Relaxed structures from a DFT study of interstitial H near the interface of HfO2/SiO2 on Si(110)

They can include metastable forms and reference structures, such as a clean host or a free molecule. Learned potentials proposed many of the starting structures, and made any amorphous part.

A periodic cell (H5Hf34O130Si122, net moment 1 μB), relaxed in r2SCAN:
291
Lattice="10.8885 0 0 0 11.549 0 -0.6497 0.8591 35.8661" pbc="T T T"
Si 2.395 5.847 0.155
Si 6.705 7.966 0.242
Si 2.539 9.86 0.234
Si 6.752 3.954 0.326
Si 8.015 5.991 0.254
Si 1.176 7.905 0.306
Si 7.9 10.027 0.325
Si 1.223 0.222 0.542
Si 6.492 0.367 0.51
Si 8.095 2.042 0.5
Si 2.579 2.128 0.451
Si 1.101 3.935 0.517
Si 3.92 5.957 2.065
Si 5.299 7.901 2.166
Si 3.882 9.796 2.205
Si 5.347 4.063 2.255
Si 9.332 5.969 2.253
Si 10.719 7.906 2.27
Si 9.324 9.844 2.256
Si 5.176 0.201 2.389
Si 10.759 0.163 2.434
Si 9.429 2.092 2.401
Si 3.925 2.174 2.36
Si 10.691 4.047 2.428
Si 2.588 5.979 4.101
Si 6.616 7.882 4.142
Si 6.635 0.179 4.233
Si 7.978 2.115 4.242
Si 6.652 4.065 4.21
Si 8.005 5.984 4.191
Si 1.185 7.884 4.197
Si 2.56 9.789 4.176
Si 7.988 9.799 4.199
Si 1.239 0.182 4.291
Si 2.539 2.152 4.256
Si 1.201 4.084 4.292
Si 5.277 0.193 6.144
Si 10.709 0.195 6.146
Si 3.929 2.13 6.149
Si 5.285 4.055 6.126
Si 3.911 5.97 6.084
Si 9.348 5.984 6.13
Si 5.283 7.879 6.078
Si 10.732 7.886 6.136
Si 3.941 9.798 6.093
Si 9.354 9.806 6.133
Si 9.36 2.133 6.162
Si 10.721 4.065 6.212
Si 7.981 5.991 8.044
Si 6.594 7.9 8.025
Si 2.563 9.787 8
Si 1.22 11.721 8.009
Si 6.647 0.206 8.057
Si 2.578 2.108 8.075
Si 8.007 2.136 8.1
Si 1.21 4.032 8.136
Si 6.635 4.057 8.059
Si 2.576 5.947 8.059
Si 1.215 7.874 8.051
Si 7.979 9.806 8.06
Si 9.41 5.997 9.909
Si 5.22 7.921 9.942
Si 10.707 11.715 9.868
Si 5.328 0.246 9.998
Si 3.91 2.15 10.026
Si 9.412 2.116 10.014
Si 5.308 4.053 10.006
Si 3.907 5.955 10.03
Si -0.137 7.917 9.973
Si 9.348 9.813 9.98
Si 3.818 9.968 10.049
H 2.842 11.266 9.958
Si -0.163 4.07 10.068
Si 2.367 2.158 11.85
Si 6.854 4.032 11.81
Si 8.08 6.012 11.801
Si 6.685 7.897 11.769
Si 1.116 11.719 11.77
Si 1.233 7.851 11.896
Si 6.696 11.782 11.89
Si 8.128 2.075 11.995
Si 2.544 5.932 11.994
Si 8.041 9.823 11.957
Si 1.026 4.061 12.127
Si 2.494 9.823 12.054
Si 5.369 4.095 13.537
Si 5.149 0.444 13.623
Si 3.822 2.344 13.602
Si 5.384 8.003 13.682
Si -0.14 11.726 13.718
Si 4.068 6.005 13.808
Si 9.268 6.002 13.816
Si -0.076 7.78 13.81
Si 4.108 9.922 13.785
Si 9.498 9.692 13.863
Si 9.222 1.91 14.138
Si 10.444 3.999 14.162
O 1.237 11.866 14.68
H 5.84 0.731 14.883
H 8.272 6.204 14.907
O 6.384 8.32 14.948
O 3.275 2.783 15.134
O 5.626 3.948 15.209
O 0.849 7.797 15.206
O 3.501 5.477 15.3
O 8.768 9.334 15.309
O 8.227 1.493 15.415
O 3.915 9.711 15.42
O 0.264 4.25 15.664
Si 4.098 4.03 15.851
Si 7.277 9.226 15.937
O 6.842 10.787 16.102
Si 1.251 11.541 16.252
O 0.433 10.152 16.395
Si 7.601 0.584 16.631
Si 0.932 8.624 16.586
Si 3.455 9.926 16.93
O 2.696 11.361 16.942
O 0.49 1.151 17.018
Si -0.124 4.514 17.201
O 2.426 8.691 17.212
O 4.04 3.921 17.442
O 9.41 5.402 17.355
O 7.175 8.493 17.358
O 6.513 1.406 17.534
O 8.775 11.65 17.646
O -0.046 8.021 17.696
O 10.413 3.179 18.038
O 1.068 5.262 18.01
O 4.534 9.949 18.136
Si 0.466 1.934 18.407
O 7.049 5.885 18.64
Si 8.641 5.763 18.709
O 1.927 2.316 19.013
Si 6.502 1.8 19.116
O 8.978 7.338 19.17
Hf 6.845 7.938 19.189
Si 10.478 8.008 19.248
O 7.303 3.163 19.343
Hf 3.643 3.72 19.357
Hf 9.109 11.138 19.504
O -0.123 1.021 19.648
Si 1.25 5.553 19.617
O 4.766 7.908 19.67
Si 4.221 9.486 19.68
O 4.994 2.06 19.756
O 2.837 5.589 19.857
O 7.702 9.625 19.894
O 7.246 0.611 19.982
O 0.582 6.99 20.008
O 10.373 9.451 19.976
O 8.996 4.99 20.09
O 2.721 9.805 20.134
O 0.578 4.37 20.485
O 5.02 4.78 20.503
Hf 6.996 4.552 20.726
O 5.216 10.113 20.788
O 6.699 6.721 21.015
Hf 1.606 1.472 21.076
O 2.988 2.966 21.146
Hf 4.483 6.639 21.42
O 9.03 11.297 21.542
Hf 6.907 10.766 21.626
O 3.172 12.037 21.792
Hf 10.094 4.665 21.928
Hf 4.584 2.112 21.987
O 3.084 7.968 22.023
O 0.719 11.206 21.995
O 6.387 3.063 22.06
O 9.543 7.445 22.09
Hf 2.483 10.003 22.146
Hf 9.99 9.435 22.237
O 8.072 5.026 22.533
O 7.797 9.212 22.611
O 5.652 12.018 22.633
O 9.442 2.877 22.684
O 1.01 2.171 22.829
O 3.396 5.576 22.801
Hf 7.731 7.126 22.815
O 0.516 5.551 23
O 0.942 8.785 22.951
O 5.602 7.405 23.105
Hf 10.134 0.883 23.23
Hf 1.779 6.983 23.457
O 3.752 2.894 23.731
Hf 7.576 2.915 23.749
O 3.778 10.026 23.764
O 8.226 0.977 23.888
O 9.794 10.496 23.898
O 5.976 4.689 24.445
Hf 4.01 4.836 24.538
Hf 4.874 8.497 24.622
O 6.283 10.132 24.621
Hf 4.964 11.684 24.58
Hf 1.9 2.3 24.745
O 6.045 1.883 24.795
O 8.334 6.733 24.755
O 3.327 7.128 24.837
O 0.18 1.154 25.012
O 3.122 0.772 25.258
O 2.072 4.282 25.273
O 0.68 6.816 25.363
Hf 8.273 10.544 25.403
O 7.957 3.525 25.647
Hf 7.147 5.452 26.014
O 5.861 7.088 25.999
O 9.713 9.224 26.005
Hf 9.793 7.345 26.123
O 8.864 12.035 26.485
O 3.886 5.419 26.65
O 4.508 9.243 26.602
O 5.266 11.812 26.639
Hf 6.444 2.348 26.739
Hf 1.741 5.682 26.807
O 1.592 2.052 26.886
Hf -0.114 12.071 27.048
O 7.366 9.827 27.064
O 4.395 2.57 27.177
O 8.571 6.147 27.335
Hf 3.249 0.798 27.411
O 6.226 4.28 27.403
O 1.733 10.842 27.375
Hf 4.457 7.343 27.461
O 0.133 4.667 27.564
O 2.444 7.553 27.607
Hf 5.73 10.208 27.923
O -0.124 7.411 27.986
Hf 1.114 9.045 28.259
Hf 4.389 4.181 28.415
O 6.798 1.656 28.526
O -0.438 1.755 28.488
O 2.45 4.561 28.477
O -0.515 10.451 28.46
Hf 1.03 3.045 28.7
O 5.356 8.503 28.942
Hf 9.765 5.673 28.977
O 4.895 6.059 29.028
O 4.291 11.44 29.016
O 2.629 1.837 29.261
O 8.015 11.293 29.638
O 8.246 4.623 29.73
Si 9.48 10.628 29.812
Si 7.298 1.162 29.968
O 0.186 4.339 30.13
O 1.725 8.975 30.072
O 4.683 3.293 30.303
O 9.164 9.155 30.291
Hf 4.099 1.142 30.591
O 8.337 2.19 30.628
O 9.745 6.739 30.649
Hf 5.348 7.211 30.637
O 6.024 0.912 30.924
O -0.5 11.457 30.857
Si 8.165 3.74 31.073
O 7.216 7.51 31.053
Si 8.774 7.893 31.196
O 3.982 8.399 31.369
Si 2.387 8.478 31.483
O 0.415 2.296 31.614
Si 0.046 3.883 31.697
Si 5.183 4.039 31.707
O 4.812 5.585 31.71
O 6.781 3.896 31.884
O 1.795 7.02 31.874
Si -0.241 0.879 32.105
O 9.386 4.075 32.112
O 3.273 11.757 32.105
O 1.102 4.641 32.656
O 9.002 8.353 32.733
O 1.978 9.486 32.668
O 4.412 3.08 32.794
O 9.266 1.104 32.91
Si 2.262 11.01 33.123
O 0.838 11.764 33.092
Si 1.287 6.186 33.152
O -0.18 6.625 33.639
Si 9.582 7.684 34.062
Si 4.345 3.043 34.425
O 2.273 6.405 34.445
Si 8.956 1.15 34.486
O 2.742 10.941 34.683
O 8.129 2.489 34.899
O 2.801 3.055 34.905
O 5.107 4.396 34.924
O 8.419 6.886 34.854
H 5.15 8.8 34.919
O 8.182 11.325 34.889
O 5.027 1.677 34.986
O -0.634 8.834 34.984
O -0.512 1.269 35.208
H -0.499 4.619 35.248

A periodic cell (H5Hf34O130Si122, charge +1), relaxed in r2SCAN:
291
Lattice="10.8885 0 0 0 11.549 0 -0.6497 0.8591 35.8661" pbc="T T T"
Si 2.397 5.843 0.142
Si 8.016 5.986 0.237
Si 6.703 7.958 0.228
Si 2.544 9.854 0.227
Si 6.756 3.948 0.31
Si 1.181 7.901 0.296
Si 7.895 10.019 0.307
Si 2.576 2.123 0.429
Si 1.226 0.212 0.535
Si 6.492 0.361 0.495
Si 8.095 2.035 0.486
Si 1.1 3.931 0.505
Si 3.923 5.95 2.054
Si 5.353 4.058 2.239
Si 9.333 5.967 2.239
Si 5.302 7.894 2.156
Si 3.886 9.788 2.201
Si 9.326 9.836 2.238
Si 3.931 2.169 2.333
Si 10.722 7.901 2.259
Si 5.177 0.193 2.374
Si 10.76 0.155 2.428
Si 9.433 2.085 2.388
Si 10.69 4.043 2.416
Si 2.59 5.974 4.086
Si 6.615 7.879 4.135
Si 6.64 0.172 4.212
Si 2.536 2.146 4.217
Si 7.983 2.107 4.23
Si 6.661 4.061 4.191
Si 8.009 5.984 4.179
Si 1.19 7.879 4.183
Si 2.567 9.781 4.173
Si 7.992 9.792 4.181
Si 1.245 0.17 4.279
Si 1.204 4.078 4.277
Si 5.278 0.18 6.117
Si 10.719 0.178 6.135
Si 3.942 2.125 6.094
Si 5.286 4.058 6.098
Si 3.909 5.97 6.069
Si 9.366 5.982 6.108
Si 5.279 7.878 6.073
Si 10.748 7.883 6.124
Si 3.93 9.797 6.105
Si 9.36 9.792 6.114
Si 9.369 2.116 6.151
Si 10.722 4.056 6.196
Si 2.543 2.118 7.989
Si 6.668 4.059 8.002
Si 2.577 5.958 8.047
Si 8.006 5.992 8.017
Si 6.598 7.877 8.013
Si 2.582 9.803 8.047
Si 7.985 9.782 8.041
Si 1.217 11.716 8.014
Si 6.653 11.731 8.02
Si 8.006 2.121 8.081
Si 1.203 4.052 8.128
Si 1.217 7.891 8.05
Si 4.119 2.112 9.712
Si 10.677 11.728 9.848
Si 9.403 5.993 9.905
Si 5.239 7.868 9.947
Si 9.385 2.118 10.008
Si 5.368 4.076 9.961
Si 3.89 5.918 10.025
Si -0.143 7.911 9.965
Si 3.887 9.801 10.025
Si 9.338 9.806 9.971
Si 5.324 11.67 9.96
Si -0.178 4.062 10.059
H 3.163 2.331 11.001
Si 6.847 4.012 11.81
Si 8.081 5.993 11.807
Si 6.689 7.869 11.777
Si 1.052 11.662 11.764
Si 1.222 7.856 11.884
Si 6.671 11.763 11.869
Si 8.105 2.054 11.988
Si 2.533 5.929 12.006
Si 2.518 9.824 11.987
Si 8.03 9.81 11.95
Si 2.091 2.15 12.191
Si 0.911 4.141 12.177
Si 5.347 4.105 13.525
Si 5.133 0.416 13.608
Si 3.821 2.328 13.687
Si 5.379 7.996 13.684
Si -0.173 11.708 13.739
Si 4.052 6.006 13.824
Si 9.223 6.035 13.847
Si -0.082 7.783 13.811
Si 4.088 9.905 13.771
Si 9.471 9.681 13.873
Si 9.188 1.905 14.143
Si 10.359 4.028 14.211
O 1.218 11.888 14.668
H 5.857 0.716 14.846
H 8.207 6.291 14.906
O 6.358 8.331 14.953
O 3.325 2.763 15.22
O 5.647 3.956 15.184
O 0.843 7.794 15.199
O 3.513 5.465 15.315
O 8.742 9.322 15.308
O 8.201 1.478 15.408
O 3.859 9.684 15.391
O 0.24 4.244 15.671
Si 4.146 4.041 15.894
Si 7.255 9.225 15.956
O 6.824 10.788 16.099
Si 1.25 11.548 16.246
O 0.432 10.156 16.354
Si 7.592 0.576 16.648
Si 0.915 8.626 16.583
Si 3.441 9.914 16.921
O 2.701 11.361 16.913
O 0.496 1.156 17.017
Si -0.132 4.517 17.22
O 2.405 8.689 17.212
O 9.402 5.402 17.357
O 7.161 8.486 17.364
O 6.509 1.409 17.539
O 4.116 3.953 17.476
O 8.78 11.641 17.635
O -0.076 8.041 17.682
O 10.413 3.175 18.042
O 1.069 5.27 18.001
O 4.525 9.936 18.116
Si 0.477 1.937 18.414
O 7.045 5.894 18.64
Si 8.634 5.767 18.716
O 1.939 2.324 19.008
Si 6.502 1.808 19.125
O 8.977 7.34 19.174
Hf 6.844 7.941 19.213
Si 10.473 8.017 19.246
O 7.299 3.174 19.338
Hf 3.653 3.73 19.385
Hf 9.115 11.142 19.51
O -0.11 1.018 19.645
Si 1.256 5.563 19.613
O 4.768 7.913 19.674
Si 4.226 9.491 19.675
O 4.997 2.06 19.767
O 2.841 5.595 19.851
O 7.715 9.632 19.885
O 7.257 0.62 19.98
O 0.594 7.006 19.988
O 10.38 9.46 19.971
O 8.996 4.99 20.09
O 2.73 9.817 20.135
O 0.579 4.382 20.477
O 5.022 4.785 20.526
Hf 7 4.553 20.738
O 5.237 10.127 20.761
O 6.708 6.726 21.017
Hf 1.614 1.467 21.085
O 2.994 2.965 21.156
Hf 4.49 6.649 21.439
O 9.036 11.302 21.541
Hf 6.916 10.773 21.629
O 3.18 12.037 21.802
Hf 10.1 4.666 21.932
Hf 4.591 2.114 22.005
O 3.088 7.975 22.024
O 0.724 11.207 21.997
O 6.398 3.06 22.063
O 9.552 7.449 22.089
Hf 9.999 9.439 22.24
Hf 2.49 10.004 22.155
O 8.08 5.031 22.535
O 7.801 9.213 22.6
O 5.658 12.015 22.637
O 9.45 2.879 22.686
O 1.018 2.172 22.832
O 3.4 5.582 22.806
Hf 7.744 7.13 22.822
O 0.524 5.552 23
O 0.948 8.789 22.956
O 5.611 7.408 23.108
Hf 10.141 0.887 23.24
Hf 1.783 6.985 23.467
O 3.76 2.899 23.737
Hf 7.585 2.917 23.756
O 3.789 10.026 23.767
O 8.233 0.981 23.891
O 9.794 10.496 23.898
O 5.985 4.692 24.448
Hf 4.019 4.843 24.547
Hf 4.886 8.499 24.632
O 6.296 10.131 24.627
Hf 4.975 11.683 24.59
O 6.053 1.884 24.798
Hf 1.91 2.303 24.752
O 8.344 6.741 24.758
O 3.338 7.13 24.84
O 0.189 1.155 25.016
O 3.133 0.775 25.262
O 2.081 4.286 25.278
O 0.688 6.819 25.366
Hf 8.283 10.545 25.417
O 7.967 3.527 25.651
Hf 7.157 5.453 26.019
O 5.87 7.09 26.003
O 9.73 9.232 26.013
Hf 9.803 7.35 26.13
O 8.872 12.04 26.491
O 4.519 9.246 26.608
O 5.278 11.813 26.645
Hf 6.455 2.348 26.745
O 3.894 5.423 26.654
Hf 1.748 5.685 26.814
O 1.601 2.053 26.89
O 7.378 9.827 27.076
Hf -0.105 12.072 27.054
O 4.405 2.571 27.179
O 8.581 6.15 27.338
Hf 3.259 0.8 27.416
O 6.237 4.282 27.405
O 1.744 10.844 27.379
Hf 4.466 7.345 27.468
O 0.141 4.667 27.568
O 2.455 7.556 27.61
Hf 5.739 10.21 27.932
O -0.112 7.41 27.99
Hf 1.126 9.048 28.262
Hf 4.398 4.184 28.415
O 6.809 1.654 28.531
O -0.426 1.753 28.497
O 2.458 4.565 28.481
O -0.504 10.453 28.463
Hf 1.041 3.047 28.702
O 5.361 8.506 28.95
Hf 9.774 5.673 28.979
O 4.905 6.061 29.034
O 4.301 11.441 29.022
O 2.641 1.841 29.265
O 8.255 4.628 29.736
O 8.031 11.296 29.651
Si 9.494 10.628 29.816
Si 7.309 1.164 29.974
O 0.194 4.337 30.134
O 1.74 8.981 30.075
O 4.7 3.295 30.3
O 9.177 9.152 30.288
Hf 4.111 1.145 30.593
O 8.348 2.193 30.634
Hf 5.357 7.214 30.641
O 9.758 6.736 30.655
O 6.035 0.915 30.93
O -0.478 11.447 30.863
Si 8.175 3.743 31.078
O 7.226 7.509 31.057
Si 8.785 7.892 31.192
O 3.994 8.401 31.382
Si 2.399 8.483 31.484
O 0.427 2.295 31.623
Si 0.054 3.882 31.7
Si 5.196 4.042 31.701
O 4.82 5.587 31.716
O 6.791 3.899 31.893
O 1.804 7.024 31.875
Si -0.224 0.876 32.105
O 9.396 4.074 32.12
O 3.283 11.761 32.111
O 1.109 4.641 32.661
O 9.014 8.356 32.73
O 1.984 9.487 32.673
O 4.419 3.077 32.785
O 9.277 1.097 32.906
Si 1.298 6.186 33.147
Si 2.272 11.011 33.123
O 0.848 11.769 33.108
O -0.162 6.631 33.655
Si 9.59 7.685 34.055
Si 4.343 3.038 34.41
O 2.287 6.399 34.444
Si 8.952 1.14 34.474
O 2.755 10.937 34.687
O 8.426 6.882 34.848
O 8.126 2.48 34.889
O 2.798 3.049 34.889
O 5.101 4.39 34.922
H 5.138 8.793 34.914
O 8.173 11.316 34.873
O 5.022 1.673 34.98
O 10.248 8.836 34.991
O -0.529 1.254 35.224
H -0.509 4.615 35.245

A periodic cell (H5Hf34O130Si122, net moment 1 μB), relaxed in r2SCAN:
291
Lattice="10.8885 0 0 0 11.549 0 -0.6497 0.8591 35.8661" pbc="T T T"
Si 2.39 5.85 0.163
Si 6.699 7.969 0.248
Si 2.535 9.864 0.244
Si 6.749 3.957 0.33
Si 8.01 5.995 0.257
Si 1.172 7.908 0.312
Si 7.894 10.03 0.329
Si 1.218 0.225 0.546
Si 6.487 0.37 0.515
Si 8.089 2.045 0.504
Si 2.575 2.133 0.456
Si 1.094 3.938 0.524
Si 3.914 5.959 2.074
Si 5.293 7.904 2.173
Si 3.876 9.798 2.22
Si 5.344 4.066 2.26
Si 9.323 5.974 2.259
Si 10.712 7.911 2.276
Si 9.316 9.847 2.261
Si 5.171 0.203 2.395
Si 10.752 0.166 2.436
Si 9.421 2.094 2.407
Si 3.922 2.177 2.365
Si 10.682 4.05 2.434
Si 2.577 5.982 4.107
Si 6.626 0.182 4.242
Si 6.647 4.068 4.218
Si 7.996 5.992 4.2
Si 1.177 7.889 4.204
Si 6.603 7.889 4.153
Si 2.557 9.792 4.197
Si 7.98 9.803 4.205
Si 1.235 0.183 4.288
Si 7.972 2.116 4.251
Si 2.533 2.154 4.261
Si 1.194 4.083 4.296
Si 10.711 0.19 6.144
Si 5.271 4.06 6.129
Si 3.9 5.976 6.089
Si 9.353 5.985 6.13
Si 5.265 7.889 6.091
Si 10.731 7.893 6.148
Si 3.918 9.811 6.136
Si 9.346 9.809 6.139
Si 5.266 0.196 6.153
Si 3.917 2.132 6.16
Si 9.355 2.125 6.172
Si 10.713 4.063 6.213
Si 7.986 5.984 8.036
Si 6.603 7.883 8.018
Si 1.195 11.739 8.027
Si 6.613 0.202 8.079
Si 2.558 2.123 8.085
Si 7.984 2.13 8.101
Si 1.201 4.047 8.137
Si 6.63 4.057 8.052
Si 2.569 5.962 8.068
Si 1.219 7.901 8.063
Si 2.569 9.823 8.083
Si 7.959 9.806 8.061
Si 10.638 11.729 9.849
Si 9.406 5.996 9.908
Si 5.249 7.88 9.943
Si 9.379 2.134 10.016
Si 3.886 2.151 10.038
Si 5.311 4.032 10
Si 3.915 5.93 10.03
Si -0.146 7.918 9.973
Si 9.325 9.806 9.981
Si 5.253 11.753 10.005
Si -0.169 4.073 10.07
Si 3.904 9.812 10.057
H 2.302 11.708 10.409
Si 1.227 11.731 11.634
Si 6.847 4.027 11.812
Si 8.091 5.996 11.809
Si 6.702 7.872 11.772
Si 2.374 2.232 11.878
Si 1.227 7.844 11.891
Si 6.663 11.772 11.88
Si 8.101 2.064 11.992
Si 2.55 5.939 11.994
Si 2.536 9.782 12.021
Si 8.024 9.821 11.954
Si 1.008 4.098 12.141
Si 5.374 4.104 13.545
Si 5.141 0.44 13.633
Si 3.827 2.35 13.629
Si 5.404 7.994 13.681
Si -0.102 11.721 13.656
Si 4.069 6.008 13.815
Si 9.265 5.998 13.828
Si -0.076 7.772 13.806
Si 9.509 9.691 13.835
Si 4.118 9.908 13.78
Si 9.238 1.899 14.107
Si 10.439 4.001 14.167
O 1.257 11.875 14.632
H 5.84 0.719 14.891
H 8.264 6.214 14.911
O 6.407 8.321 14.942
O 3.291 2.787 15.163
O 5.64 3.963 15.216
O 0.849 7.797 15.202
O 3.507 5.484 15.311
O 8.784 9.363 15.293
O 8.258 1.462 15.393
O 3.909 9.664 15.408
O 0.269 4.235 15.664
Si 4.115 4.043 15.864
Si 7.297 9.229 15.931
O 6.848 10.784 16.11
Si 1.272 11.552 16.207
O 0.448 10.168 16.352
Si 7.623 0.579 16.623
Si 0.927 8.637 16.574
Si 3.457 9.917 16.916
O 2.719 11.364 16.893
O 0.525 1.165 16.986
Si -0.112 4.507 17.202
O 2.413 8.7 17.218
O 7.204 8.489 17.35
O 9.423 5.396 17.359
O 6.543 1.417 17.523
O 4.066 3.938 17.454
O 8.798 11.646 17.637
O -0.065 8.053 17.681
O 10.431 3.17 18.04
O 1.082 5.26 18.002
O 4.534 9.944 18.123
Si 0.491 1.925 18.39
O 7.06 5.885 18.638
Si 8.651 5.76 18.711
O 1.947 2.313 19.006
Si 6.518 1.805 19.107
O 8.988 7.335 19.172
Hf 6.857 7.938 19.181
Si 10.483 8.015 19.239
O 7.316 3.168 19.342
Hf 3.655 3.722 19.361
Hf 9.123 11.139 19.498
O -0.096 1.004 19.626
Si 1.265 5.559 19.609
O 4.779 7.911 19.666
Si 4.23 9.487 19.671
O 5.009 2.061 19.75
O 2.85 5.593 19.854
O 7.713 9.626 19.884
O 7.261 0.614 19.972
O 0.6 7.001 19.986
O 10.382 9.453 19.976
O 9.007 4.989 20.091
O 2.731 9.805 20.131
O 0.59 4.381 20.481
O 5.03 4.779 20.511
Hf 7.007 4.553 20.729
O 5.228 10.122 20.772
O 6.71 6.723 21.012
Hf 1.618 1.466 21.071
O 2.999 2.962 21.146
Hf 4.494 6.641 21.419
O 9.041 11.301 21.537
Hf 6.918 10.768 21.614
O 3.184 12.034 21.788
Hf 10.106 4.665 21.927
Hf 4.597 2.111 21.985
O 3.093 7.968 22.02
O 0.729 11.205 21.992
O 6.4 3.061 22.06
O 9.555 7.447 22.089
Hf 2.494 10.001 22.144
Hf 10.001 9.436 22.233
O 8.084 5.028 22.534
O 7.805 9.213 22.6
O 5.664 12.015 22.631
O 9.453 2.877 22.681
O 1.021 2.167 22.825
O 3.406 5.578 22.8
Hf 7.743 7.128 22.812
O 0.952 8.786 22.95
O 0.527 5.551 22.999
O 5.612 7.406 23.103
Hf 10.144 0.883 23.229
Hf 1.789 6.984 23.458
O 3.763 2.892 23.728
Hf 7.588 2.916 23.749
O 3.79 10.025 23.761
O 8.238 0.98 23.89
O 9.799 10.495 23.895
O 5.986 4.689 24.444
Hf 4.019 4.835 24.537
Hf 4.886 8.497 24.622
O 6.295 10.131 24.623
Hf 4.976 11.683 24.58
Hf 1.91 2.298 24.744
O 6.055 1.883 24.794
O 8.341 6.74 24.754
O 3.337 7.13 24.837
O 0.19 1.152 25.011
O 3.133 0.771 25.258
O 2.081 4.28 25.271
O 0.689 6.815 25.364
Hf 8.283 10.545 25.406
O 7.967 3.526 25.647
Hf 7.156 5.453 26.013
O 5.869 7.088 25.999
O 9.727 9.229 26.008
Hf 9.802 7.348 26.124
O 8.872 12.037 26.487
O 3.893 5.419 26.649
O 4.517 9.244 26.602
O 5.277 11.813 26.639
Hf 6.452 2.349 26.739
Hf 1.749 5.68 26.806
O 1.6 2.051 26.886
Hf -0.105 12.071 27.049
O 7.375 9.827 27.066
O 4.402 2.571 27.175
O 8.581 6.146 27.333
Hf 3.258 0.799 27.412
O 6.233 4.283 27.4
O 1.74 10.843 27.377
Hf 4.463 7.343 27.461
O 0.142 4.668 27.566
O 2.45 7.552 27.608
Hf 5.738 10.207 27.924
O -0.12 7.414 27.988
Hf 1.121 9.045 28.262
Hf 4.398 4.181 28.416
O 6.801 1.665 28.529
O -0.43 1.755 28.489
O 2.459 4.56 28.476
O -0.508 10.452 28.465
Hf 1.037 3.046 28.701
O 5.362 8.503 28.942
Hf 9.771 5.674 28.979
O 4.902 6.059 29.028
O 4.299 11.44 29.017
O 2.635 1.835 29.262
O 8.02 11.299 29.633
O 8.251 4.627 29.73
Si 9.483 10.63 29.813
Si 7.301 1.166 29.969
O 0.191 4.339 30.131
O 1.727 8.975 30.076
O 4.686 3.293 30.305
O 9.155 9.158 30.291
Hf 4.103 1.141 30.594
O 8.341 2.193 30.629
O 9.75 6.744 30.647
Hf 5.351 7.211 30.639
O 6.028 0.912 30.925
O -0.501 11.457 30.861
Si 8.168 3.744 31.074
O 7.219 7.505 31.058
Si 8.776 7.894 31.198
O 3.984 8.398 31.37
Si 2.389 8.479 31.487
O 0.414 2.296 31.62
Si 0.048 3.884 31.7
Si 5.184 4.04 31.709
O 4.811 5.585 31.71
O 6.782 3.899 31.883
O 1.795 7.023 31.882
Si -0.241 0.88 32.11
O 9.388 4.079 32.113
O 3.275 11.761 32.111
O 1.103 4.643 32.66
O 9.006 8.357 32.733
O 1.984 9.489 32.673
O 4.413 3.083 32.798
O 9.264 1.103 32.913
Si 2.264 11.013 33.13
O 0.838 11.764 33.095
Si 1.285 6.188 33.159
O -0.183 6.625 33.643
Si 9.58 7.687 34.065
Si 4.341 3.047 34.43
Si 8.953 1.152 34.49
O 2.269 6.407 34.453
O 2.739 10.944 34.691
O 8.126 2.49 34.904
O 2.797 3.061 34.91
O 5.103 4.401 34.928
O 8.414 6.893 34.856
H 5.142 8.803 34.926
O 8.18 11.327 34.895
O 5.021 1.68 34.991
O 10.253 8.836 34.987
O -0.512 1.272 35.208
H -0.503 4.622 35.253
